Calculated properties

crystal & symmetry & case & functional & remark & result \\
\hline
intermetallic PdMn7 & #225 & - & LDA & - & average DOS within approximately ±0.2 eV of the Fermi level 1.587 states/eV per atom; largest on-site spin moment 0.000 μB \\
PtIr2Cu3 & P-6m2 & +2.25% biaxial strain in the (0001) plane & rev-vdW-DF2 & - & computed band gap 0.00 eV \\
GaAlNP & P3m1 & - & LAK & - & ΔEf -0.53 eV/atom \\
Hf4AuGeN2 & #187 & - & r2SCAN & - & unit cell dimension a 3.242 Å; cell parameter along the c axis 13.63 Å; ρ 13.54 g cm⁻³; mean nearest-neighbour (NN) spacing 2.398 Å \\
Ag2CdSiSSe3 & #8 & - & PET-OMat-S (machine-learned potential) & - & lowest Γ-point phonon frequency excluding acoustic modes (imaginary reported as negative) 30.57 cm^-1 \\
SnSiSSe3 & #8 & - & rVV10 & - & cell volume per atom 23.8 Å³/atom \\
Cd3Hg2Zn3S8 (cadmium mercury zinc sulfide) & #156 & -1% biaxial strain parallel to (0001) & r2SCAN & - & E_strained − E_unstrained 1.474 meV/atom; mean in-plane normal stress in the tension-positive convention -1.027 GPa \\
HfTiSi (hafnium titanium silicide) & #189 & - & PET-OMat-S (machine-learned potential) & - & ΔEf -0.72 eV/atom \\
CaRuO4 & I41/a & - & AM05 & doubtful: it includes the strain energy of another functional's geometry & ΔEf -1.55 eV/atom \\
InAl4P4Sb & #160 & - & HSE06 & - & computed band gap 0.95 eV \\
CuAuZnGeS4 & #82 & - & r2SCAN & - & unit cell dimension a 5.405 Å; cell parameter along the c axis 10.85 Å; ρ 5.521 g cm⁻³; mean nearest-neighbour (NN) spacing 2.303 Å \\
LaH2Br & #166 & pressurized to 6 GPa & LDA (VWN)+SOC & - & computed band gap 2.08 eV \\
TiIrCu4 & F-43m & - & PBEsol & without LO-TO splitting & highest optical phonon frequency at Γ 406 cm^-1 \\
LiSbS & #11 & - & PBEsol & - & bulk elastic modulus 31 GPa \\
W3Cr & Fm-3m & - & HSE06 & without LO-TO splitting & highest optical phonon frequency at Γ 268 cm^-1 \\
PbGe (lead germanide) & #25 & - & PET-OMat-S (machine-learned potential) & - & cell volume per atom 33.3 Å³/atom \\
Ga4P2AsSb & P3m1 & -2% uniaxial strain along [1-100] & HSE06 & - & computed minimum direct energy gap 0.228 eV \\
Fe2CoSi (iron cobalt silicide) & #216 & same cell size and shape as Fe2CoGe & PET-OMat-S (machine-learned potential) & without LO-TO splitting & highest optical phonon frequency at Γ 283 cm^-1 \\
Co2SbAsS2 & #4 & under uniaxial strain of +3% in the [001] direction & HSE06 & - & cell volume per atom 15.7 Å³/atom \\
SrAlSiO4F & #15 & - & r²SCAN+D3(BJ)-ATM & - & average high-frequency dielectric constant 2.795; n_avg (long-wavelength limit, mean over directions) 1.672 \\
BeZnSe2 (beryllium zinc selenide) & #122 & same cell size and shape as BeCdSe2 & HLE17 & - & computed minimum direct energy gap 2.691 eV \\
Zr2TiN (zirconium titanium nitride) & #194 & - & PBEsol & - & bulk elastic modulus 141 GPa \\
K2NbO3F & I4mm & - & PBEsol & - & cell volume per atom 15.2 Å³/atom \\
rock-salt TaC & Fm-3m & +1.5% uniaxial strain along [111] & PBEsol & - & lowest Γ-point phonon frequency excluding acoustic modes (imaginary reported as negative) 549.9 cm^-1 \\